Computed values

Co5 Mg1 Ti4 (#123)
functional: r2SCAN
volume: 13 A^3/atom